Computed values

Task: estimate the r2SCAN+rVV10 result for VTe (vanadium telluride) (#129).
Answer: density 5.83 g/cm3, decomposition energy ΔEd (compound minus competing phases) 307 meV/atom and atomization energy per atom 4.05 eV per atom

Q: What does r2SCAN meta-GGA give for Hf2ZrInN (hafnium zirconium indium nitride) (#63)?
A: The density is 10.70 g/cm3, the decomposition energy ΔEd (compound minus competing phases) is 2 meV/atom, the atomization energy per atom is 6.15 eV per atom and the total density of states (TDOS) at EF is 0.47 per eV per atom.

Q: What does r2SCAN meta-GGA give for CuAu-ordered Ga0.5Al0.5As (#115)?
A: The density is 4.49 g/cm3 and the decomposition energy ΔEd (compound minus competing phases) is 4 meV/atom.

Q: What does r2SCAN meta-GGA give for Sc7Hf16VN16 (Fmmm)?
A: The density is 10.31 g/cm3, the decomposition energy ΔEd (compound minus competing phases) is 157 meV/atom, the atomization energy per atom is 6.83 eV per atom and the total density of states (TDOS) at EF is 0.41 per eV per atom.

Task: estimate the r2SCAN+U result for CdNi2TeO6 (#146).
Answer: density 6.66 g/cm3 and decomposition energy ΔEd (compound minus competing phases) 8 meV/atom

Q: What does r2SCAN meta-GGA give for β-Mg2P2O7 (#12)?
A: The density is 3.17 g/cm3, the decomposition energy ΔEd (compound minus competing phases) is -18 meV/atom and the atomization energy per atom is 5.49 eV per atom.
Experimentally, Mg2P2O7 (monoclinic, P21/c) has a density of 3.058 g/cm³.

Task: estimate the r2SCAN meta-GGA result for La2GeS (#166).
Answer: density 5.55 g/cm3, decomposition energy ΔEd (compound minus competing phases) 35 meV/atom, atomization energy per atom 5.39 eV per atom and total density of states (TDOS) at EF 0.21 per eV per atom

Task: estimate the r2SCAN+rVV10 result for arsenopyrite-type RuSbTe (#14).
Answer: density 8.80 g/cm3, decomposition energy ΔEd (compound minus competing phases) 16 meV/atom and atomization energy per atom 4.37 eV per atom
Measurements on RuSbTe (P21/c) find a density of 8.87 g/cm³ (arsenopyrite type, 298 K, X-ray density).

Q: What does OFR2 give for the Fe-Al compound Fe2Al3 (#139)?
A: The density is 5.31 g/cm3 and the total density of states (TDOS) at EF is 0.78 per eV per atom.

Task: estimate the r2SCAN+rVV10 result for CsSc2Br6 (cesium scandium bromide) (#12).
Answer: density 3.52 g/cm3, decomposition energy ΔEd (compound minus competing phases) 41 meV/atom and atomization energy per atom 3.93 eV per atom

Task: estimate the optB86b-vdW result for Na2HgTe2 (sodium mercury telluride) (#72).
Answer: density 5.40 g/cm3 and decomposition energy ΔEd (compound minus competing phases) 10 meV/atom

Task: estimate the r2SCAN+rVV10 result for Zr2PbC MAX phase.
Answer: density 9.02 g/cm3, atomization energy per atom 6.51 eV per atom and total density of states (TDOS) at EF 0.407 per eV per atom
In experiments on Zr2PbC (P63/mmc), the density is 9.2 g/cm³ (M2AX (211 MAX phase), theoretical density from lattice parameters).

Q: What does r2SCAN meta-GGA give for Ba2Zn(PO4)2 (#12)?
A: The density is 4.18 g/cm3, the decomposition energy ΔEd (compound minus competing phases) is 37 meV/atom and the atomization energy per atom is 5.49 eV per atom.

Task: estimate the r2SCAN meta-GGA result for the Sc-Al compound Sc5Al (#63).
Answer: density 3.04 g/cm3, decomposition energy ΔEd (compound minus competing phases) 35 meV/atom, atomization energy per atom 4.12 eV per atom and total density of states (TDOS) at EF 1.00 per eV per atom

Task: estimate the r2SCAN+rVV10 result for Sr2CdP2 (strontium cadmium phosphide) (#36).
Answer: density 4.35 g/cm3, decomposition energy ΔEd (compound minus competing phases) -66 meV/atom and atomization energy per atom 3.56 eV per atom

Task: estimate the GGA-PBEsol result for Mo2SbS2 (P21/m).
Answer: density 6.79 g/cm3, decomposition energy ΔEd (compound minus competing phases) -16 meV/atom and total density of states (TDOS) at EF 0.34 per eV per atom

Task: estimate the r2SCAN+rVV10 result for zinc-blende CdTe (F-43m).
Answer: density 5.72 g/cm3, decomposition energy ΔEd (compound minus competing phases) -292 meV/atom and atomization energy per atom 2.42 eV per atom
Experiment gives it a density of 5.86 g/cm³ (cubic) and a cohesive energy of 2.08 eV per atom (β, 298 K).

Task: estimate the r2SCAN meta-GGA result for Lu2TlC (lutetium thallium carbide) (#194).
Answer: density 11.20 g/cm3, decomposition energy ΔEd (compound minus competing phases) -15 meV/atom, atomization energy per atom 5.15 eV per atom and total density of states (TDOS) at EF 0.38 per eV per atom

Q: What does r2SCAN+U give for NaSn2VO6 (P21/c)?
A: The density is 5.21 g/cm3 and the decomposition energy ΔEd (compound minus competing phases) is 141 meV/atom.

Task: estimate the r2SCAN meta-GGA result for ZnGa36N36 (zinc gallium nitride) (#156) (no spin).
Answer: density 6.10 g/cm3 and atomization energy per atom 4.33 eV per atom

Q: What does r2SCAN+rVV10 give for SrIn2Se2S2 (#70)?
A: The density is 4.69 g/cm3, the decomposition energy ΔEd (compound minus competing phases) is -6 meV/atom and the atomization energy per atom is 3.93 eV per atom.

Task: estimate the r2SCAN meta-GGA result for Zr3SnO8 (zirconium tin oxide) (#215).
Answer: density 6.40 g/cm3, decomposition energy ΔEd (compound minus competing phases) 48 meV/atom and atomization energy per atom 6.79 eV per atom

Task: estimate the r2SCAN meta-GGA result for In2Te2S (#44).
Answer: density 5.04 g/cm3, decomposition energy ΔEd (compound minus competing phases) 38 meV/atom and atomization energy per atom 2.98 eV per atom

Q: What does r2SCAN meta-GGA give for Ni8As (nickel arsenide) (#139)?
A: The density is 9.29 g/cm3, the decomposition energy ΔEd (compound minus competing phases) is 46 meV/atom, the atomization energy per atom is 4.49 eV per atom and the total density of states (TDOS) at EF is 0.89 per eV per atom.